First-principles data

According to HSE06, Mo2Ta [P4/nmm, tetragonal] (remark: doubtful: it includes the strain energy of another functional's geometry) has a formation energy of -0.12 eV atom⁻¹.